Benchmark for hcp Ru

Cohesive energy: calculated: DFT-r2SCAN 6.3 eV/atom; DFT-PBE 6.76 eV/atom; r2SCAN+rVV10 6.69 eV/atom | lab: 642.7 kJ/mol, or 6.661 eV per atom (enthalpy of atomisation at 298 K); 6.615 eV per atom; 6.74 eV per atom (0 K)
Lattice thermal conductivity at 300 K: calculated: DFT-r2SCAN 57 W/(m K) | lab: 1.17 W/(cm K), or 117 W/(m K) (thermal conductivity, hcp, 298 K); 119 W/(m K) (thermal conductivity, hcp, 273 K); 116.32 W/(m K) (thermal conductivity, 298 K, smoothed fit to data); 116 W/(m K) (thermal conductivity, hcp)